* monoclinic Al1 Ga1 N5 Sc1 Y2 (space group Cm): r2SCAN+rVV10 (remark: doubtful: it includes the strain energy of another functional's geometry) energy of mixing from Y3GaAlN5 and Sc3GaAlN5 in the Cm structure 23.87 meV/atom